Formula; Space group; System; Theory; Remark; Electron band mass [m0]
Cs2GeCl5Br; I4mm; -; PBEsol+D3; -; 0.46
CsLiS; P4/nmm, tetragonal; -; GGA-PBEsol; doubtful; 0.63
Na2LiSe3; Cm, monoclinic; -; r²SCAN; -; 0.54
Li2MgSnS4; P2/m, monoclinic; -; HSE06; -; 0.42
Cs3AgMoWO8; P3m1; -; r²SCAN; doubtful; 4.36
SnHg3ZnTe5; R3m, rhombohedral; -; SOGGA11; -; 0.16
CsB2NbO6; R-3m, rhombohedral; -; r2SCAN+D3(BJ)-ATM; doubtful; 1.15
Si2Se3S; P2_1, monoclinic; -; SCAN+rVV10; -; 0.63
SbAlO2S; P4mm, tetragonal; -; LDA; -; 0.36
half-Heusler YNiBi; -; under 4 GPa pressure; LDA; doubtful: the gap is so narrow that the bands may be inverted; 0.67
Bi2S2Se; Immm, orthorhombic; -; LDA; doubtful; 0.16
Sr6STeSe4; C2/m, monoclinic; -; r²SCAN; doubtful; 0.39
ZnCdSn3O8; Cm; -; r2SCAN+D3(BJ); -; 0.25
FrPbF3; R3c; -; N12; -; 0.57
RbLiMgSe2; I-4m2, tetragonal; -; LDA; -; 0.22
InSiTe3; C2/m, monoclinic; -; MVS; -; 0.57
BeZnTeSe; Cc; -; HLE16; doubtful; 0.22
KTlSeS; Ima2, orthorhombic; -; optB88-vdW; doubtful; 0.40
GeSnS3Se; Pm, monoclinic; -; HSE06+D3(BJ); -; 0.34
Ag2CaPbCl6; R3; -; r2SCAN+rVV10; -; 1.38
MgCd4SSe4; Imm2, orthorhombic; -; r2SCAN+D4; -; 0.13
Zr2Sn3S7Se3; P3m1, trigonal; -; rVV10; -; 0.56
Cs4ZnP2; R-3m; -; GGA-PBEsol; -; 0.29
Cd2YSbO6; R3, rhombohedral; -; GGA-PBEsol; -; 0.28
YAgS2; C2, monoclinic; -; vdW-DF3-opt1; -; 0.47
AlGa5Te6; Cm; -; LDA; -; 0.13
Y3LuO8; Cm; -; r2SCAN+D3(BJ)-ATM; -; 1.34
MgZn3SeS2Te; Amm2, orthorhombic; -; r²SCAN; -; 0.19
Ba2SrSO6; Fm-3m, cubic; -; optB88-vdW; -; 0.51
CsRbLu2O4; P-6m2, hexagonal; -; N12; -; 0.51
Cs2PbZnF6; Fm-3m; -; LAK; -; 0.90
AsSeCl; P6_3mc, hexagonal; -; GAM; -; 0.31